Calculated properties

Q: What does LDA give for Pd2PtCo3O6 (space group C2/m)?
A: The mean distance from Pd to its 2 nearest neighbours is 1.973 Å and the mean distance from Pt to its 2 nearest neighbours is 1.964 Å.